At the PBE0-D3(BJ)/SMD//B3LYP-D4 with no outer waters level, the aqueous conversion of [In(CHN4)(H2O)5]²⁺ (octahedral, singlet, ligand bound by 1 ring N) to [In(CHN4)(H2O)6]²⁺ (pentagonal bipyramidal, singlet, ligand bound by 1 ring N) (balanced by liquid water; ligand, in any protonation state: tetrazolate) (remark: not checked against measurements) shows a standard Gibbs energy change at 25 °C of 16.1 kJ/mol.
According to transition-state theory on r²SCAN-D4//PBE0-D3(BJ), the gas-phase reaction Rh(allyl)(C2H4)2 + NH3 → Rh(NH2)(C2H4)2 + propene (remark: not checked against measurements; the saddle lies below the separated products; the barrier from the reactants' complex may be much higher) has a log10 of the pseudo-first-order rate constant in s⁻¹ at 100 Pa of co-reactant and 200 °C of -5.2, a log10 of the pseudo-first-order rate constant in s⁻¹ at 100 Pa of co-reactant and 300 °C of -3.9 and a log10 of the pseudo-first-order rate constant in s⁻¹ at 100 Pa of co-reactant and 400 °C of -3.0.
According to r²SCAN+rVV10, Sc-doped polar orthorhombic Hf0.5Zr0.5O2 (Pca2₁) with Sc on 12.5% of cation sites and charge-compensating vacancies on 3.12% of O sites (one Hf14Zr14Sc4O62 quasi-random supercell as a single-domain (001) film, equibiaxial strain of +2%, Voigt axes set with 1 on the long axis and 3 on the polarization vector counted from the fluorite structure) (remark: not checked against measurements) has an elastic constant C44 of 71 GPa, an elastic constant C55 of 43 GPa and an elastic constant C66 of 78 GPa.
At the r²SCAN+rVV10 level, a 5-layer-thick WSe2 nanosheet stacked as AbA BcB CaC AbA BcB (bottom-up stacking notation, uppercase anions) (remark: not checked against measurements) shows a V_2 − V_1 (mean electrostatic potential at each layer's atoms, layers numbered from the bottom) of -40.1 mV, a net electron transfer from layer 1 to the overlying layer 2 of 1.34 ×10¹² cm⁻², a V_3 − V_2 (mean electrostatic potential at each layer's atoms, layers numbered from the bottom) of -48.6 mV, a net electron transfer from layer 2 to the overlying layer 3 of 1.44 ×10¹² cm⁻², a V_4 − V_3 (mean electrostatic potential at each layer's atoms, layers numbered from the bottom) of -49.1 mV and a net electron transfer from layer 3 to the overlying layer 4 of 1.45 ×10¹² cm⁻².
According to r²SCAN+rVV10, the reaction SiH(NMe2)3 → Si(NMe2)3* + H* (SiH(NMe2)3 = tris(dimethylamino)silane) at a full inhibitor layer of butanethiol (bound by BuSH → C4H9* + S* + ½ H2; 2.7 per nm²) on bare (110) face of tungsten (simulation cell cross-section 1.48 nm²) has a Bader atomic charge of the W atom taking part in the reaction, at the transition state of 0.28 e, a Bader atomic charge of the Si atom taking part in the reaction, at the transition state of 2.85 e and a Bader atomic charge of the H atom taking part in the reaction, at the transition state of -0.43 e.
At the PBEsol + Boltzmann transport with a constant mean free path level, Zr5Sn4 [No. 193] (structure optimized with r2SCAN) (remark: the same calculation in r2SCAN missed its lab check; so anisotropic that a polycrystal's value can lie far from the mean) shows a weak-field ordinary Hall coefficient at 295 K with the magnetic field along the a axis of 1.59 ×10⁻¹⁰ m³/C, a RH (ordinary, B → 0, B ∥ c, T = 295 K, negative if electron-like) of 7.75 ×10⁻¹⁰ m³/C and a direction-averaged ordinary low-field Hall coefficient RH at 295 K (negative for electrons) of 3.64 ×10⁻¹⁰ m³/C.
At the PBEsol ΔSCF on r²SCAN+rVV10 geometries level, an O atom (in O4Ru; bonded to Ru; accepting an H bond from O; one of 2 alike) of reacted RuO4 (turned into CH3O4Ru (with CH3 from the slab, on Si)) on low-cristobalite SiO2 (101) facet carrying trimethylsilyloxy groups at 2.4/nm² and OH at 2.4/nm² (coverage = 0.61/nm2) (remark: not checked against measurements; one of several forms of this termination; other products may be lower; less sure, as electrons probably drifted into a level that the hole pulls down) shows an O 1s binding energy minus that of O bonded to Ru in gaseous RuO4 of -2.50 eV.
At the optB88-vdW//rev-vdW-DF2 level, the reaction Ti(N(CH3)2)2* → Ti(N(CH3)2)* + N(CH3)2* on Si-terminated TiSi(210) (axes b < c < a) (remark: the same calculation in rev-vdW-DF2 missed its lab check; the saddle has no imaginary mode on a rigid slab) shows an activation energy (Ea) relative to the adsorbed reactant state of 1.01 eV.